First-principles data

We ran RPBE//rev-vdW-DF2 on the CCH2CH2C adsorbate on Ru(0001) (remark: the same calculation in rev-vdW-DF2 missed its lab check) and found that its formation energy with CH4(g) and H2(g) as reference states is 4.18 eV.
We ran r2SCAN+rVV10 on 6-atom Co cluster on the TiN(111) surface terminated with a monolayer of O substituting for the next N layer (unreacted with the surface) (remark: this method missed its lab check; an idealized termination) and found that its energy of the heaped or upright form less the flat-lying form is -0.51 eV.
We ran r2SCAN meta-GGA on diffusion of the Al self-interstitial along the Σ5 (310)[001] symmetric tilt grain boundary in θ-CuAl2 (remark: not checked against measurements; the defect's lowest form includes an antisite, and might come apart) and found that its energy change on moving the defect from bulk CuAl2 to the boundary (negative if energetically favourable) is -1.05 eV.
When the reaction Al(OH)3* → Al vacancy + Al(OH)3(g) at a top Al atom (originally bonded to 3 O and 3 F) on fluorine-passivated α-Al2O3(0001) with 15.3 fluorine atoms per nm² (1.37 nm² cell) is calculated with rev-vdW-DF2//r2SCAN+rVV10 (remark: not checked against measurements), the E_des of the etch product is 4.55 eV.
We ran rev-vdW-DF2//r2SCAN+rVV10 on the reaction Sc(CO)2* + 3 F* → Sc vacancy + ScF3(CO)2(g) at a top Sc atom (originally bonded to 5 F) on fivefold-coordinated site on ScF3(100) (1.62 nm² cell) (remark: not checked against measurements; a state may be metastable; the vacancy's form may be peculiar to r2SCAN+rVV10) and found that its E_des of the etch product is 4.03 eV.
We ran r2SCAN+rVV10 on the tetragonal polymorph of HfO2 (P42/nmc) with silicon replacing 6.25% of the host cations (clamped to the polar phase's (111) plane at +3% biaxial strain, in its own lowest orientation, one quasi-random Hf30Si2O64 cell) (remark: not checked against measurements; the tetragonal cell is distorted, and is tetragonal only on average) and found that its mean electronic dielectric constant is 4.59.
We ran binary-encounter-Bethe (BEB) theory on Hartree-Fock orbitals with an ωB97M-V threshold on gaseous Hf(iPr)(OMe)3 (name: isopropyltrimethoxohafnium) (remark: not checked against measurements; Hartree-Fock's electronic state may differ from DFT's) and found that its peak electron-impact TICS is 25.1 Å² and its electron ionization (EI) cross-section peak energy is 80 eV.
We ran r2SCAN meta-GGA on the (111) generalized stacking fault at the midpoint of the 1/6[11-2] shear in an fcc Cu0.833Zn0.167 random solid solution (without segregation) (remark: rough) and found that its dilation normal to the fault plane is 0.06 Å.
When tetragonal (P42/nmc) Hf0.5Zr0.5O2:Sc with Sc at a cation-site fraction of 6.25% and compensating V_O at an O-site fraction of 1.56% (clamped to the polar phase's (111) plane at -1% biaxial strain, in its own lowest orientation, one quasi-random Hf15Zr15Sc2O63 cell) is calculated with r2SCAN meta-GGA (remark: not checked against measurements), the shortest axis of the pseudocubic unit cell is 5.075 Å, the intermediate pseudo-cubic cell parameter is 5.078 Å and the maximum pseudocubic lattice parameter is 5.187 Å.
We ran HSE06 hybrid DFT on Ni on Si's site in zinc-blende SiGe (F-43m) (an ordered alloy, net spin 1 μB at charge -1 and 2 μB at charge -2) (remark: the spin is unsure; such barriers missed their lab check, and real ones can be far lower) and found that its classical activation energy for electron capture at charge -1, from the CC diagram is 0.27 eV, its non-radiative electron-capture barrier by Marcus theory, starting from charge state -1 is 0.23 eV and its non-radiative hole-capture barrier by Marcus theory, starting from charge state -2 is 0.73 eV.
When an excess Na atom in non-crystalline Ti37Al27C36 (relaxed from the largest voids, mean over sites) is calculated with r2SCAN meta-GGA (remark: a learned potential made the glass), the magnetic moment of Na at the easiest hop's saddle is 0.0 Bohr magnetons and the distance between Na and the closest neighboring atom at the saddle point of the lowest-barrier jump is 2.44 Å.
When the reaction [C4H9O3P]H* + MoO2Cl2 → [C4H9O3P]MoOCl2(OH)* at a full inhibitor layer of butylphosphonic acid (bound by BuPO3H2 → PC4H10O3* + ½ H2; 5.9 per nm²) on clean molybdenum (110) surface (1.54 nm² cell, gas at 10 Pa) is calculated with transition-state theory on r2SCAN+rVV10 (remark: not checked against measurements; a higher saddle may lie on the way; with estimated vibrations), the lg(k_rev/s⁻¹), T = 400 °C is -4.8 and the log10 of the reactive sticking coefficient at 400 °C is -19.7.
We ran rev-vdW-DF2 on the reaction SiClF2* → SiClF* + F* on Si-terminated Mo3Si(110) and found that its d_TS(Si-F), breaking bond is 2.64 Å, its ν_imag of the transition state (magnitude, slab frozen) is 38 cm^-1, its Bader charge on the adsorbate in the transition state (net) is -0.84 e and its zero-point vibrational energy correction to the forward reaction barrier is -0.03 eV.
When an O atom (bonded to 3 In and 1 Zn at 2.05 to 2.23 Å) in a-In–Ga–Zn–O with cation ratio In:Ga:Zn = 2:1:1 (defect-free, quenched sample 7) is calculated with r2SCAN meta-GGA (remark: such values missed their lab check; a learned potential made the glass), the ¹⁷O quadrupolar coupling constant C_Q is 2.98 MHz and the η_Q is 0.61.
When the gas-phase reaction Al(C2H5)2(CH3O) → Al(C2H5)2 + CH3O is calculated with ωB97M(2)//PBE0-D3(BJ) (remark: not checked against measurements), the molar enthalpy of reaction at 298 K is 487.1 kJ mol⁻¹.
We ran scalar-relativistic ωB97M-V on a free pair of neutral calcium and rubidium atoms (lowest electronic state found, relative to the separate atoms) (remark: not checked against measurements) and found that its interaction energy at a separation of 0.25 Å is 8042.7 eV, its interaction energy at a separation of 0.3 Å is 5269.2 eV, its interaction energy at a separation of 0.35 Å is 3665.6 eV, its interaction energy at a separation of 0.4 Å is 2597.9 eV, its interaction energy at a separation of 0.45 Å is 1835.6 eV and its interaction energy at a separation of 0.5 Å is 1336.5 eV.
When the reaction CHCHC(CHC)CHCH* → CHCHC(CHC)CHC* + H* on Ni(111) is calculated with RPBE//rev-vdW-DF2, the energy barrier for the surface reaction from the adsorbed initial state is 0.63 eV.
When a substitutional Zn impurity at a lattice site 2.3 Å beneath the (111) surface of Pd is calculated with BEEF-vdW on rescaled rev-vdW-DF2 geometries (remark: the same calculation in rev-vdW-DF2 missed its lab check on pure metals), the formation energy of substitutional Zn on the Pd site (referenced to the elemental solids) is -1.58 eV and the solute segregation energy (zero at the corresponding site 4.5 Å deep, negative where this site is more stable) is -0.08 eV.
We ran r2SCAN on r2SCAN+rVV10 geometries on intact adsorbed acetylacetone (enol) on bare AlN(10-10) (coverage 1.08 per nm²) (remark: at best metastable, as a reacted form is lower) and found that its vacuum level (VL) shift due to the adsorbate, referenced to the adsorbate-free surface is -0.65 eV.
When an adlayer of Cp on Si/Ti-terminated C54-TiSi2(131) (axes a < b < c) (1.11 nm² cell) is calculated with rev-vdW-DF2 (remark: a forced packing, past saturation), the WF at 4.5 per nm² is 4.00 eV, the adsorbate Bader charge, averaged over the adlayer, at 4.5 adsorbates/nm² is -0.60 e, the WF at 5.4 per nm² is 3.74 eV and the adsorbate Bader charge, averaged over the adlayer, at 5.4 adsorbates/nm² is -0.68 e.
We ran LAK on r2SCAN geometries on an O atom (bonded to 1 In, 1 Ga and 2 Zn; to 1 Ga and 2 Zn without the defect; 2.93 Å from the defect) at interstitial H (charge -1; as H on metal; nearest metals Ga at 1.5 Å, Ga at 3.6 Å, Ga at 3.6 Å and Zn at 3.9 Å) in amorphous InGaZnO4 of low density (4.75 g/cm³) (remark: such values missed their lab check; a learned potential made the glass; usually not the lowest form at this charge; the sign means little, as η is near 1) and found that its ¹⁷O quadrupolar coupling constant C_Q is 2.57 MHz.
We ran r2SCAN+rVV10 on an unsupported 5-cation-layer (111) slab cleaved from ferroelectric o-ZrO2 (Pca21) (polar axis c, with 1 NH3 taken up on each face per 46 Å² cell) (remark: not checked against measurements; sensitive to the arrangement of H; the k-mesh can miss a band edge) and found that its ionization potential of the positively poled surface is 4.41 eV, its ionization potential (IP) of the negative polar face is 5.82 eV, its EA (positive polar face) is 1.44 eV, its electron affinity (negative polarization face) is 2.85 eV and its calculated energy gap (counting any surface states) is 3.0 eV.
We ran RPBE-D3//r2SCAN+rVV10 on O2-adsorbed hydroxylated m-HfO2 (-111) surface, 2.3 bridging and 2.3 terminal OH groups/nm² (coverage 0.76 per nm², intact) (remark: not checked against measurements) and found that its ΔE_ads (negative means binding) is -0.10 eV.
We ran RPBE on the coincidence interface of tetragonal WSi2(110) with Ti-terminated TiN(111) (matched at 4:9 surface cells, rotated by 0.2°, TiN strained by 1.2% and 0.4%) (remark: the same calculation in r2SCAN missed its lab check; an idealized interface; its electronic or magnetic state is unsure) and found that its interfacial work of adhesion is 3.92 J/m2.
We ran DFT (PBEsol) on anatase (TiO2)_16 containing 1 substitutional Hf at Ti positions (stress-free, space group P-4m2) (remark: not checked against measurements) and found that its minimum Γ-point optical phonon wavenumber (48-atom cell, without LO/TO splitting) is 61 cm^-1 and its highest zone-centre optical phonon frequency in the 48-atom cell without LO-TO splitting is 850 cm^-1.
We ran harmonic transition-state theory on r2SCAN+rVV10//rev-vdW-DF2 on the reaction Ta((CH3)3CN)(NH3)* → Ta((CH3)3CNH)(NH2)* on N-terminated ε-TaN(10-11) (remark: the same calculation in rev-vdW-DF2 missed its lab check on barriers; a much lower path may exist) and found that its decadic logarithm of the forward rate coefficient in s⁻¹ at 200 °C is -0.5, its decadic logarithm of the forward rate coefficient in s⁻¹ at 300 °C is 1.7, its decadic logarithm of the forward rate coefficient in s⁻¹ at 400 °C is 3.4 and its log10 of the reverse rate coefficient in s⁻¹ at 300 °C is -1.7.
We ran rev-vdW-DF2 on WOCl4* + Zn* -> WOCl3* + ZnCl* on W (110) (remark: this method puts whole depositions too far uphill) and found that its reaction energy with each species adsorbed separately is -0.69 eV.
When the reaction O-[C3H9Si]* + TaCl5 → O-TaCl4* + [C3H9Si]Cl at a full inhibitor layer of (dimethylamino)trimethylsilane (bound by SiMe3(NMe2) + H* → SiC3H9* + C2H7N; 2.8 per nm²) on amorphous SiO2 surface with an OH density of 4.1 nm⁻² (1.45 nm² cell) is calculated with ωB97M-V//r2SCAN+rVV10 (remark: not checked against measurements; an unconfirmed saddle; one patch of a glass that a learned potential made; the slab has a lower form), the transition-state energy relative to the separated reactants is 0.78 eV and the barrier height measured from the adsorbed state is 1.40 eV.
We ran ωB97M-V/C-PCM//B3LYP-D4 with no outer waters and a literature proton hydration energy on the aqueous equilibrium [AsO3(OH)]²⁻ ⇌ [AsO4]³⁻ + H⁺ (remark: the same calculation in ωB97M-V/SMD missed its lab check) and found that its pKa value at 25 °C is 28.2.
When the reactant complex of the gas-phase reaction Si(CH3)3(NHSi(CH3)3) + B(OH)(OSiH3)2 → Si(CH3)3(OB(OSiH3)2) + Si(CH3)3(NH2) (singlet; second reactant: a molecular model of boron's hydroxyl; surface modeled: silica) is calculated with ωB97X-D3(BJ), the entropy change from the isolated reactants at 298 K and 1 bar is -176.4 J/(mol K) and the net Hirshfeld charge on the first reactant moiety is 0.09 e.
When SiClN(CH3)2* dissociation to N(CH3)2* + SiCl* on CoSi2(111)-Si is calculated with optB88-vdW//rev-vdW-DF2 (remark: not checked against measurements), the reaction energy with each species adsorbed separately is 0.24 eV.
We ran HSE06 on r2SCAN geometries on an In atom (with a share of the trapped electrons; neighbours O at 2.05, 2.14, 2.18 and 2.20 Å; nearest metal In at 2.78 Å; 4.86 Å from the defect) at interstitial H (charge -1; as a hydroxyl; nearest metals Ga at 2.4 Å, In at 2.5 Å, Ga at 2.6 Å, In at 2.6 Å and In at 2.7 Å) in amorphous indium-gallium oxide (2:1 In:Ga) (remark: such values missed their lab check, which had only other elements; a learned potential made the glass; metals trap two of the electrons, and in HSE06 such forms are almost never as stable as charge +1) and found that its nuclear quadrupole interaction constant C_Q(¹¹⁵In) is -139 MHz and its η_Q is 0.87.